Computed values

Q: What does r2SCAN+rVV10 give for a shorted Hf0.5Zr0.5O2-based FeCAP (Pca21 phase, (001) orientation) with Ir(001) electrodes (8 cation planes thick, ordered alloy, fcc Ir strained to fit the film, abrupt single-domain model, polarization counted from cubic fluorite, at the interface that the polarization points away from) (remark: not checked against measurements; the electrode is strained by up to 7.4%; an electrode reconstructed)?
A: The areal density of contacts from the film's Hf to the electrode's Ir is 11.4 per nm², the shortest length of contacts from the film's Hf to the electrode's Ir is 3.48 Å and the mean length of contacts from the film's Hf to the electrode's Ir is 3.62 Å.